{"formula": "CaMgZr2N4", "sg": "R3m", "xc": "DFT-r2SCAN", "ε_inf": 7.55, "lowest optical phonon frequency at Γ [cm-1]": 66, "ω_max(Γ) with LO–TO splitting [cm-1]": 778, "frequency of the softest polar mode [cm-1]": 145, "static birefringence": 3.45}
{"formula": "K2Sn(BO3)2", "sg": "R-3m", "xc": "DFT-r2SCAN", "ε_inf": 2.84}
{"formula": "lithium barium cobalt hydride (LiBaCoH₆)", "sg": "No. 160", "xc": "DFT-r2SCAN", "ε_inf": 3.62, "lowest optical phonon frequency at Γ [cm-1]": 108, "ω_max(Γ) with LO–TO splitting [cm-1]": 1842}
{"formula": "orthorhombic HCN", "sg": "Imm2", "xc": "DFT-r2SCAN", "ε_inf": 2.05, "lowest optical phonon frequency at Γ [cm-1]": 197, "ω_max(Γ) with LO–TO splitting [cm-1]": 3256, "mean polar phonon frequency [cm-1]": 207}
{"formula": "SrBr₂O₄", "sg": "No. 70", "xc": "DFT-r2SCAN", "ε_inf": 3.66, "lowest optical phonon frequency at Γ [cm-1]": -41, "ω_max(Γ) with LO–TO splitting [cm-1]": 737}
{"formula": "cubic double perovskite Ba₂CaMoO₆", "xc": "DFT-r2SCAN", "ε_inf": 4.44, "lowest optical phonon frequency at Γ [cm-1]": -77, "ω_max(Γ) with LO–TO splitting [cm-1]": 811}
{"formula": "NaAlSiO₄", "sg": "No. 1", "xc": "DFT-r2SCAN", "ε_inf": 2.25}
{"formula": "sodium radium phosphide (NaRaP)", "sg": "No. 194", "xc": "DFT-r2SCAN", "ε_inf": 7.57}